We ran PBEsol ΔSCF on HSE06 geometries on a Si atom (bonded to 1 H at 1.75 Å and 4 C at 1.90 to 1.96 Å; bonded to the added H; 5.2 Å into the 4H-SiC from the interface) at interstitial H (charge -1; 3.8 Å into the 4H-SiC from the interface) in a stack of nitrided SiO2 on 4H-SiC(11-20) (remark: atoms' shifts narrowly missed their lab check; one small model of the interface; the frozen core made Si's shifts 12% too large in test molecules) and found that its XPS binding-energy shift of Si 2p from the same atom's defect-free value is -0.58 eV, its Si 2p ΔBE, initial-state part (with defect minus without, same atom) is -0.51 eV and its ΔEB^final(Si 2p), screening term only, vs. the same atom without the defect is -0.07 eV.